Calculated properties

crystal; space group; method; result; experimental value
TiWO5; P-1; r2SCAN+U; "ε∞ 5.92; frequency of the lowest Γ-point optical mode 89 cm-1; highest zone-centre phonon wavenumber with the longitudinal-optical (LO) correction 994 cm-1; lowest polar phonon frequency 196 cm-1; static birefringence Δn(0) 3.04"; -
Ti2PoO6; Pbcn; hybrid DFT (HSE06); "ε∞ 6.33; frequency of the lowest Γ-point optical mode 35 cm-1; highest zone-centre phonon wavenumber with the longitudinal-optical (LO) correction 871 cm-1"; -
orthorhombic InGe2P; Pmn21, No. 31; DFT (r2SCAN); ε∞ 13.50; -
Bi2Ti2O7; P31; r2SCANh; "ε∞ 5.96; frequency of the lowest Γ-point optical mode 24 cm-1; highest zone-centre phonon wavenumber with the longitudinal-optical (LO) correction 816 cm-1"; -
tetragonal Pb4BaO5; P4/n, No. 85; hybrid DFT (HSE06); "ε∞ 4.51; frequency of the lowest Γ-point optical mode 37 cm-1; highest zone-centre phonon wavenumber with the longitudinal-optical (LO) correction 504 cm-1"; -
cubic Si5As6H2; I-43m, No. 217; DFT (r2SCAN); "ε∞ 8.07; frequency of the lowest Γ-point optical mode 59 cm-1; highest zone-centre phonon wavenumber with the longitudinal-optical (LO) correction 2181 cm-1; 1/ε∞ − 1/ε_0 0.0182"; -
CrTaO4; P2/c; HSE06, on the structure from r2SCAN+U; ε∞ 4.98; -
monoclinic CuSrLiSiS4; Pc, No. 7; DFT (r2SCAN); "ε∞ 4.97; frequency of the lowest Γ-point optical mode 45 cm-1; highest zone-centre phonon wavenumber with the longitudinal-optical (LO) correction 564 cm-1"; -
AgCl; P63/mmc; DFT (r2SCAN); "ε∞ 3.73; frequency of the lowest Γ-point optical mode 32 cm-1; highest zone-centre phonon wavenumber with the longitudinal-optical (LO) correction 195 cm-1; mean polar phonon frequency 92 cm-1"; AgCl (Fm-3m): electronic permittivity = 3.97
Gd9Ti6TaO28; P1; HSE06, on the structure from r2SCAN; ε∞ 4.68; -
Ba2TiO4; Fmm2; DFT (r2SCAN); "ε∞ 4.63; frequency of the lowest Γ-point optical mode 99 cm-1; highest zone-centre phonon wavenumber with the longitudinal-optical (LO) correction 623 cm-1; mean polar phonon frequency 162 cm-1"; -
orthorhombic CuBa2F6; Cmce, No. 64; HSE06, on the structure from r2SCAN+U+rVV10; ε∞ 2.50; -
rhombohedral Ti2ScLiO6; R-3, No. 148; PBE0; "ε∞ 3.93; frequency of the lowest Γ-point optical mode 127 cm-1; highest zone-centre phonon wavenumber with the longitudinal-optical (LO) correction 810 cm-1"; -
rhombohedral SrBeSiO7B2; R3, No. 146; DFT (r2SCAN); "ε∞ 2.45; frequency of the lowest Γ-point optical mode -47 cm-1; highest zone-centre phonon wavenumber with the longitudinal-optical (LO) correction 1453 cm-1"; -
trigonal WNb5Li5O18; P3, No. 143; r2SCANh; "ε∞ 4.73; frequency of the lowest Γ-point optical mode 80 cm-1; highest zone-centre phonon wavenumber with the longitudinal-optical (LO) correction 988 cm-1"; -
trigonal NbTaBaO6; P3, No. 143; r2SCANh; "ε∞ 3.67; frequency of the lowest Γ-point optical mode 68 cm-1; highest zone-centre phonon wavenumber with the longitudinal-optical (LO) correction 797 cm-1"; -